Ca5 Pd2 (#15), r2SCAN-relaxed structure, b < c < a | LAK + Boltzmann transport with a constant mean free path (remark: the same calculation in r2SCAN missed its lab check) | directional mean of the ordinary Hall coefficient for ω_cτ ≪ 1 at 295 K (R_H < 0 for electrons): -3.99 ×10⁻¹⁰ m³/C